Calculated properties

At the DFT-r2SCAN level, Zr4In2N (zirconium indium nitride) in I4_1/amd, No. 141 shows an average net Bader charge per Zr atom of 1.10 e, an average net Bader charge per In atom of -1.20 e and an average net Bader charge per N atom of -2.01 e. According to DFT-r2SCAN, Fe5Zn4 in I4/mmm has a number of electrons in occupied 3d states per Fe atom of 6.9, a band center ε_3d − E_F of occupied Fe states of -2.61 eV, a number of electrons in occupied 3d states per Zn atom of 10 and a band center ε_3d − E_F of occupied Zn states of -7.70 eV. According to r2SCAN+rVV10 shifted to the HSE06 gap, C24H22FeN4O2 in P-1 has a refractive index at 589 nm at 38° to the c axis of 1.69, a n(589 nm) at 14° from the a axis of 1.83 and a refractive index at 589 nm in a direction 30° from the b axis of 1.88. According to DFT-HSE06, Hg2ZnS3 in Cmc21 has a calculated E_g^dir of 1.26 eV, a calculated band gap in the presence of spin-orbit coupling of 1.25 eV and a calculated minimum direct band gap with spin-orbit coupling of 1.25 eV.